Computed values

Ni5GaSi (P4/mmm) / SevenNet-l3i5 (machine-learned potential) / bulk elastic modulus 171 GPa
LuSF (P4/nmm) / GGA-PBEsol / bulk elastic modulus 121 GPa
In3ScO6 (R-3) / MACE-MPA-0 (machine-learned potential) / bulk elastic modulus 149 GPa
Zr5Ni3 (P4/mmm) / SevenNet-0 (machine-learned potential) / bulk elastic modulus 114 GPa
Nb3V5Ag (Imm2) / PET-OMat-S (machine-learned potential) / bulk elastic modulus 162 GPa
SrLa3Te4 (Cmmm) / PET-MAD-S 1.6 (machine-learned potential) / bulk elastic modulus 48 GPa
IrRh4 (I4/m) / SevenNet-0 (machine-learned potential) / bulk elastic modulus 256 GPa
Li3AcAs2 (P-3m1) / SevenNet-l3i5 (machine-learned potential) / bulk elastic modulus 44 GPa
TiRhCu2Ni2 (Imm2) / PET-OMat-S (machine-learned potential) / bulk elastic modulus 185 GPa
MnCo2In (Fm-3m) / HSE12 (remark: doubtful) / bulk elastic modulus 89 GPa
InAlTe2 (R-3m) / GGA-PBEsol / bulk elastic modulus 40 GPa
Ti2Si (I4/mcm) / r2SCAN meta-GGA / bulk elastic modulus 149 GPa
InGa3P3Sb (P3m1) / GGA-PBEsol / bulk elastic modulus 67 GPa
wurtzite MgTe / PET-MAD-S 1.6 (machine-learned potential) / bulk elastic modulus 35 GPa
YRhH6 (R-3m) / r2SCAN meta-GGA / bulk elastic modulus 82 GPa
NaAlW2O8 (P-3m1) / GGA-PBEsol / bulk elastic modulus 55 GPa
InSc3N4 (Imm2) / GGA-PBEsol / bulk elastic modulus 164 GPa
Ge3P4 (P-43m) / DFT-LDA / bulk elastic modulus 62 GPa
MgCoIrSn (F-43m) / GGA-PBEsol / bulk elastic modulus 167 GPa
Sr2RhCdN (P4/mmm), at the lattice parameters of Sr2RhZnN / GGA-PBEsol / bulk elastic modulus 79 GPa
TaPd3 (Pmmn), at the lattice parameters of TaNi3 / r2SCAN meta-GGA / bulk elastic modulus 641 GPa
Ti3TaCN (Amm2) / MACE-MPA-0 (machine-learned potential) / bulk elastic modulus 222 GPa
Fe9Co2Ni (P4/mmm) / GGA-PBEsol / bulk elastic modulus 210 GPa
Lu3NbO7 (Pnma) / MACE-MPA-0+D3(BJ) (machine-learned potential) / bulk elastic modulus 148 GPa
Ba2Ir2Al7Sn (P2/m) / MACE-MPA-0 (machine-learned potential) / bulk elastic modulus 62 GPa
Al3B2Sb3As2 (R3m) / PET-MAD-S 1.6 (machine-learned potential) / bulk elastic modulus 69 GPa
Mo4Ag (I4/m) / r2SCAN meta-GGA / bulk elastic modulus 224 GPa
CoPt3 (I4/mmm) / GGA-PBEsol / bulk elastic modulus 267 GPa
Cu7Ge (Fm-3m) / r2SCAN meta-GGA / bulk elastic modulus 152 GPa
VNbMoMn (P42/mmc) / SevenNet-l3i5 (machine-learned potential) / bulk elastic modulus 195 GPa
Nb3Ru4Ni (I4/mmm) / GGA-PBEsol / bulk elastic modulus 254 GPa
GaAl3PSb3 (R3m) / PET-OMAD-S (machine-learned potential) / bulk elastic modulus 54 GPa